InAlTe2IBr (P3m1)
functional: r²SCAN+rVV10 with independent particles and HSE06's gap, at 589 nm
birefringence Δn at 589 nm for a photon energy below the direct gap: 0.103
refractive index at 589 nm (for photon energies below the direct gap): 2.59

InAlS2 (R3m)
functional: r²SCAN with independent particles and HSE06's gap, at 589 nm
birefringence Δn at 589 nm for a photon energy below the direct gap: 0.027
refractive index at 589 nm (for photon energies below the direct gap): 2.67

MoAlO$_{4}$ (C2/m)
functional: r²SCAN with independent particles and G0W0's gap, at 589 nm
birefringence Δn at 589 nm for a photon energy below the direct gap: 0.569
refractive index at 589 nm (for photon energies below the direct gap): 2.57

Sn23O44 (C2/m)
functional: r²SCAN with independent particles and G0W0's gap, at 589 nm
birefringence Δn at 589 nm for a photon energy below the direct gap: 0.127
refractive index at 589 nm (for photon energies below the direct gap): 2.02

LiMg11HgAu5Al6O24 (P-1)
functional: r²SCAN with independent particles and HSE06's gap, at 589 nm
birefringence Δn at 589 nm for a photon energy below the direct gap: 0.537
refractive index at 589 nm (for photon energies below the direct gap): 2.46

InTeBr (P3m1)
functional: r²SCAN+rVV10 with independent particles and HSE06's gap, at 589 nm
birefringence Δn at 589 nm for a photon energy below the direct gap: 0.244
refractive index at 589 nm (for photon energies below the direct gap): 2.68

NbTaHg$_{2}$O$_{6}$ (P3)
functional: r²SCAN with independent particles and HSE06's gap, at 589 nm
birefringence Δn at 589 nm for a photon energy below the direct gap: 0.292
refractive index at 589 nm (for photon energies below the direct gap): 2.23

Cu$_{2}$Sr$_{3}$O$_{6}$ (Cmmm)
functional: r²SCAN with independent particles and HSE06's gap, at 589 nm
birefringence Δn at 589 nm for a photon energy below the direct gap: 1.286
refractive index at 589 nm (for photon energies below the direct gap): 2.78

W$_{7}$Sn$_{4}$S$_{14}$Cl$_{8}$ (P3)
functional: r²SCAN+rVV10 with independent particles and HSE06's gap, at 589 nm
birefringence Δn at 589 nm for a photon energy below the direct gap: 0.825
refractive index at 589 nm (for photon energies below the direct gap): 3.07

Zn3Si4H4Br6 (P-3m1)
functional: r²SCAN+rVV10 with independent particles and HSE06's gap, at 589 nm
birefringence Δn at 589 nm for a photon energy below the direct gap: 0.339
refractive index at 589 nm (for photon energies below the direct gap): 2.27

WSe$_{2}$ (P$\bar{6}$m2)
functional: r²SCAN with independent particles and HSE06's gap, at 589 nm
birefringence Δn at 589 nm for a photon energy below the direct gap: 1.181
refractive index at 589 nm (for photon energies below the direct gap): 3.91

NbLaSr$_{2}$N$_{4}$ (P$\bar{4}$2$_{1}$c)
functional: r²SCAN with independent particles and HSE06's gap, at 589 nm
birefringence Δn at 589 nm for a photon energy below the direct gap: 0.269
refractive index at 589 nm (for photon energies below the direct gap): 2.73